{"compound": "Fr2Se3(110) surface", "space_group": "Cmc2_1", "system": "19.5 Å film", "method": "DFT-HSE06", "ionization potential [eV]": 4.21}
{"compound": "CrTiCl6", "system": "two-dimensional structure", "method": "DFT-PBEsol", "ionization potential [eV]": 5.16}
{"compound": "CeS2(100) surface", "space_group": "P4/nmm", "system": "4.0 Å film", "method": "r2SCAN+SOC", "ionization potential [eV]": 7.03}
{"compound": "Tl2CaBr4(001) surface", "space_group": "C2/m", "system": "15.8 Å film", "method": "GAM", "ionization potential [eV]": 5.98}
{"compound": "InNa5O4(010) surface", "space_group": "Pmmn", "system": "7.6 Å film", "method": "DFT-HSE06", "ionization potential [eV]": 4.38}
{"compound": "Hg2CdSe2Te(100) surface", "space_group": "Cmc2_1", "system": "6.6 Å film", "method": "r2SCAN+D3(BJ)-ATM", "ionization potential [eV]": 5.77}
{"compound": "Cu2HfSe2Te", "space_group": "C2/m", "system": "(110) surface, 7.7 Å film", "method": "DFT-HSE06", "ionization potential [eV]": 5.95}
{"compound": "TlLi2AsS4(100) surface", "space_group": "I-42m", "system": "6.6 Å film", "method": "rev-vdW-DF2", "ionization potential [eV]": 6.02}
{"compound": "Cd3Mg2S4Te(11-20) surface", "space_group": "R3m", "system": "4.2 Å film", "method": "DFT-r2SCAN", "ionization potential [eV]": 6.20}
{"compound": "α-Ga2O3", "space_group": "R-3c", "system": "(0001) surface, 9.0 Å film", "method": "DFT (LDA)", "ionization potential [eV]": 7.24}
{"compound": "ScSbO4(001) surface", "space_group": "P2_1/c", "system": "5.3 Å film", "method": "DFT (LDA)", "ionization potential [eV]": 7.00}
{"compound": "NbHfAlO6(100) surface", "space_group": "P4_2nm", "system": "9.3 Å film", "method": "DFT-r2SCAN", "ionization potential [eV]": 7.92}
{"compound": "Tl2ReCl2Br4", "space_group": "C2/m", "system": "(110) surface, 23.0 Å film", "method": "DFT-PBEsol", "remark": "not the ground state", "ionization potential [eV]": 5.44}
{"compound": "InAs(001) surface", "space_group": "P4_2/mnm", "system": "8.6 Å film", "method": "HSEsol", "ionization potential [eV]": 5.50, "experimental value": "InAs (F-43m): ionisation energy 5.3 eV (photoemission threshold)"}
{"compound": "YAgS2", "space_group": "C2/m", "system": "(100) surface, 13.0 Å film", "method": "r2SCAN+D3(BJ)-ATM+SOC", "ionization potential [eV]": 5.09}
{"compound": "BiBa2KO5(010) surface", "space_group": "Immm", "system": "12.9 Å film", "method": "DFT-PBEsol", "ionization potential [eV]": 4.85}